Task: estimate the LAK on r2SCAN geometries result for a Zn atom (bonded to 4 O; 3.86 Å from the defect) at interstitial H (charge -1; as H on metal; nearest metals Zn at 1.6 Å, Zn at 1.7 Å, Ga at 3.7 Å, In at 3.8 Å and Zn at 3.9 Å) in amorphous InGaZnO4 of low density (4.75 g/cm³) (remark: such values missed their lab check; a learned potential made the glass; usually not the lowest form at this charge; includes a lasting rearrangement of the glass).
Answer: quadrupole coupling C_Q of ⁶⁷Zn -21.4 MHz